First-principles data

Ga$_{5}$InP$_{3}$Sb$_{3}$ [P3m1, no. 156], at a pressure of 2 GPa by PET-MAD-S 1.6+D3(BJ) (machine-learned potential) -> cell volume per atom 24.1 Å3/atom